Crystal & System & Method & Remark & Result \\
\hline
O-terminated TiN(111) (1 ML of O on the sites of the next N layer, with H on one third of the O atoms) & N atom (in C6H20N3Sn, which has no bond to the surface; bonded to 2 C and Sn) of reacted Sn(NMe2)4 (split into C6H20N3Sn (with H2 from the slab, with no bond to the surface) and C2H7N (with H from the slab, with no bond to the surface)), at a coverage of 1.08/nm² & r²SCAN ΔSCF on r²SCAN+rVV10 geometries & not checked against measurements; an idealized termination; other products may be lower; the hole is probably overscreened in this small cell; a charge-transfer final state, so the main line may lie higher & core-level N 1s binding-energy shift (relative to N bonded to 2 C and Sn in gaseous Sn(NMe2)4, after adding the adsorbate-free surface's work function) -1.16 eV; final-state (screening) part of the N 1s shift (relative to N bonded to 2 C and Sn in gaseous Sn(NMe2)4, after adding the adsorbate-free surface's work function) -0.63 eV \\
unsupported (112) nanosheet comprising 8 cationic layers of t-HfO$_{2}$ (P42/nmc) & top and bottom surfaces each with 5 H$_{2}$O added per 36 Å², Miller indices of the 3.6 × 3.6 × 5.2 Å cell & one-shot HSE06 on r²SCAN+rVV10 orbitals and geometries & not checked against measurements; the film left that phase as it relaxed, and what it became depends on the search & excess energy per surface area (mean of both faces, relative to the crystal and free H2O at 0 K) -0.972 J/m²; energy relative to the bulk monoclinic (P21/c) phase and free H2O at 0 K -120.2 meV per cation \\